Calculated properties

Within rev-vdW-DF2, NH<sub>3</sub>* on Rh(211) is found to have a minimum bond length from adsorbed-species nitrogen to surface rhodium of 2.14 Å and a N-H bond length of the adsorbed species of 1.02 Å.